Calculated properties

* C1 Hf3 N3 Nb1 (space group No. 47), on the lattice of Hf3ZrCN3: DFT (r2SCAN) ⟨dNN⟩ 2.273 angstrom, average nearest-neighbor distance at the 6-coordinate Nb site 2.301 angstrom
* Mg3 Ti4 (space group No. 191), on the lattice of Ti4Al3: DFT (r2SCAN) ⟨dNN⟩ 2.528 angstrom, average nearest-neighbor distance at the 12-coordinate Mg site 2.796 angstrom
* Co1 Nb1 Ti4 (space group No. 123), +4.5% shear strain between [001] and [100]: DFT (r2SCAN) ⟨dNN⟩ 2.687 angstrom, shortest Nb–neighbor distance in the first coordination shell 2.871 angstrom, first-shell Nb bond distance (max.) 3.039 angstrom
* ordered SrSe0.5Te0.5 (space group No. 166), on the lattice of Ca2SeTe: DFT (r2SCAN) ⟨dNN⟩ 3.046 angstrom, average nearest-neighbor distance at the 6-coordinate Sr site 3.080 angstrom
* CdHg2Zn2Se5 (space group I-4m2), on the lattice of MgHg2Zn2Se5: DFT (r2SCAN) ⟨dNN⟩ 2.547 angstrom, average nearest-neighbor distance at the 4-coordinate Cd site 2.621 angstrom
* Co1 Mg2 Sn1 (space group No. 194), +2% uniaxial strain along [11-20], other dimensions held: DFT (r2SCAN) ⟨dNN⟩ 2.686 angstrom, shortest Co–neighbor distance in the first coordination shell 2.546 angstrom, first-shell Co bond distance (max.) 2.991 angstrom
* ordered InP0.8Sb0.2 (space group No. 44), -3.6% biaxial strain in the (100) plane, other dimensions held: DFT (r2SCAN) ⟨dNN⟩ 2.516 angstrom, shortest In–neighbor distance in the first coordination shell 2.492 angstrom, first-shell In bond distance (max.) 2.728 angstrom
* Ga5 In1 Sb6 (space group No. 156), -3% biaxial strain in the (10-10) plane, other dimensions held: DFT (r2SCAN) ⟨dNN⟩ 2.613 angstrom, shortest In–neighbor distance in the first coordination shell 2.713 angstrom, first-shell In bond distance (max.) 2.755 angstrom
* V3HfCN3 (space group I4mm), on the lattice of Ti3HfCN3: DFT (r2SCAN) ⟨dNN⟩ 2.123 angstrom, average nearest-neighbor distance at the 6-coordinate V site 2.167 angstrom
* Ru1 Si1 Ti1 (space group No. 189), on the lattice of TiCoSi: DFT (r2SCAN) ⟨dNN⟩ 2.383 angstrom, average nearest-neighbor distance at the 12-coordinate Ru site 2.623 angstrom
* Ag3TaSSe3 (space group R3m), -2.25% biaxial strain in the (0001) plane, other dimensions held: DFT (r2SCAN) ⟨dNN⟩ 2.446 angstrom, shortest Ta–neighbor distance in the first coordination shell 2.315 angstrom, first-shell Ta bond distance (max.) 2.478 angstrom
* SrB2Se4 (space group Cccm), on the lattice of SrB2S4: DFT (r2SCAN) ⟨dNN⟩ 2.171 angstrom, average nearest-neighbor distance at the 2-coordinate Se site 2.038 angstrom
* Ba1 Bi1 Ca1 Ge1 (space group No. 47), on the lattice of BaCaSnBi: DFT (r2SCAN) ⟨dNN⟩ 3.571 angstrom, average nearest-neighbor distance at the 12-coordinate Ge site 3.646 angstrom
* Ba1 Ca2 F6 (space group No. 71), on the lattice of BaPb2F6: DFT (r2SCAN) ⟨dNN⟩ 2.511 angstrom, average nearest-neighbor distance at the 8-coordinate Ca site 2.546 angstrom
* In2 Rh1 Y1 (space group No. 63), +1.6% biaxial strain in the (100) plane, other dimensions held: DFT (r2SCAN) ⟨dNN⟩ 2.812 angstrom, shortest Y–neighbor distance in the first coordination shell 2.932 angstrom, first-shell Y bond distance (max.) 3.483 angstrom
* GeBi4Te7 (space group P-3m1), +1.5% shear strain between [1-100] and [0001]: r2SCAN+rVV10 ⟨dNN⟩ 3.052 angstrom, shortest Te–neighbor distance in the first coordination shell 2.996 angstrom, first-shell Te bond distance (max.) 3.267 angstrom
* delta-AuSn, +2.4% biaxial strain in the (0001) plane, other dimensions held: DFT (r2SCAN) ⟨dNN⟩ 2.861 angstrom, shortest Au–neighbor distance in the first coordination shell 2.791 angstrom, first-shell Au bond distance (max.) 2.930 angstrom
* Ca3 S1 Te2 (space group No. 139), on the lattice of Sr3STe2: DFT-PBEsol ⟨dNN⟩ 3.008 angstrom, average nearest-neighbor distance at the 6-coordinate Ca site 3.213 angstrom
* Ga1 Ir2 W1 (space group No. 123), on the lattice of TaIr2Ga: DFT-PBEsol ⟨dNN⟩ 2.669 angstrom, average nearest-neighbor distance at the 12-coordinate W site 2.793 angstrom
* Ba2 La1 O6 Ta1 (space group No. 148), +2.4% biaxial strain in the (10-10) plane, other dimensions held: hybrid DFT (HSE06) ⟨dNN⟩ 2.208 angstrom, shortest Ba–neighbor distance in the first coordination shell 2.765 angstrom, first-shell Ba bond distance (max.) 2.835 angstrom
* Cd1 O2 (space group No. 205), on the lattice of ZnO2: DFT (r2SCAN) ⟨dNN⟩ 1.649 angstrom, average nearest-neighbor distance at the 6-coordinate Cd site 2.108 angstrom
* Br1 H3 S1 (space group No. 160), +3% uniaxial strain along [1-100], other dimensions held: HSE06+D3 ⟨dNN⟩ 1.554 angstrom, shortest H–neighbor distance in the first coordination shell 1.380 angstrom, first-shell H bond distance (max.) 1.387 angstrom
* Al1 Ga1 Sr1 Te4 (space group No. 125), on the lattice of BaGaAlTe4: DFT (r2SCAN) ⟨dNN⟩ 2.784 angstrom, average nearest-neighbor distance at the 8-coordinate Sr site 3.620 angstrom
* SnSi5 (space group I-4m2), +3% uniaxial strain along [001], other dimensions held: DFT (r2SCAN) ⟨dNN⟩ 2.432 angstrom, shortest Sn–neighbor distance in the first coordination shell 2.577 angstrom, first-shell Sn bond distance (max.) 2.577 angstrom
* In3 Pd2 (space group No. 164), -2.4% biaxial strain in the (0001) plane, other dimensions held: DFT (r2SCAN) ⟨dNN⟩ 2.715 angstrom, first-shell In bond distance (max.) 3.243 angstrom
* Ge3 P4 (space group No. 215), on the lattice of Si3P4: DFT (r2SCAN) ⟨dNN⟩ 2.312 angstrom, average nearest-neighbor distance at the 4-coordinate Ge site 2.312 angstrom
* Ca6Se3O2 (space group C2/m), +1% biaxial strain in the (001) plane, other dimensions held: DFT (r2SCAN) ⟨dNN⟩ 2.612 angstrom, shortest Se–neighbor distance in the first coordination shell 2.834 angstrom, first-shell Se bond distance (max.) 2.932 angstrom
* Cu3 O3 S1 Sr1 (space group No. 6): DFT (r2SCAN) (remark: doubtful) ⟨dNN⟩ 2.030 angstrom, unit cell dimension a 5.649 angstrom, cell length b 3.911 angstrom, unit-cell parameter c 6.241 angstrom, avg. distance from O to its 3 NNs 1.955 angstrom
* In1 Pd5 (space group No. 189), on the lattice of Ag5In: DFT (r2SCAN) ⟨dNN⟩ 2.923 angstrom, average nearest-neighbor distance at the 12-coordinate Pd site 2.937 angstrom
* Al3 Ir2 Rh1 (space group No. 123), on the lattice of RhNi2Al3: DFT (r2SCAN) ⟨dNN⟩ 2.511 angstrom, average nearest-neighbor distance at the 8-coordinate Ir site 2.525 angstrom
* A15 V3Si (space group No. 223), -3% uniaxial strain along [110], other dimensions held: DFT (r2SCAN) ⟨dNN⟩ 2.359 angstrom, shortest Si–neighbor distance in the first coordination shell 2.579 angstrom, first-shell Si bond distance (max.) 2.597 angstrom
* Cu1 F3 (space group No. 167), +2.4% biaxial strain in the (10-10) plane, other dimensions held: DFT (r2SCAN) ⟨dNN⟩ 1.859 angstrom, shortest F–neighbor distance in the first coordination shell 1.856 angstrom, first-shell F bond distance (max.) 1.910 angstrom